First-principles data

1. reaction CH3OH* → CH3* + OH* on Ir(111) precovered with 1.9 (MeCp) per nm², 1.61 nm² cell: RPBE//rev-vdW-DF2 (remark: it binds differently on the clean surface; the clean surface's cell may differ in width) TS energy shift, covered minus clean surface, gas-referenced 0.03 eV
2. step Ru(acac)3* → Ru(acac)2* + acac* on the (0001) face of ruthenium precovered by 5.7 NH adsorbates per nm², 1.59 nm² cell, acac: acetylacetonate: optB88-vdW//rev-vdW-DF2 (remark: the same calculation in rev-vdW-DF2 missed its lab check on clean surfaces' barriers; the barrier may be far too high, as the path may not begin at the reactant's lowest pose; DFT didn't follow the whole path; the clean surface's value is doubtful) TS energy shift, covered minus clean surface, gas-referenced 1.51 eV
3. reaction MoCp2Cl2* → Mo(cyclo[CCHCHCHCH])CpCl2* + H* on Mo(110) precovered with 3.4 C2H5 per nm², 1.75 nm² cell: r2SCAN+rVV10//rev-vdW-DF2 (remark: the same calculation in rev-vdW-DF2 missed its lab check on clean surfaces' barriers; further bonds break past the saddle) TS energy shift, covered minus clean surface, gas-referenced 0.30 eV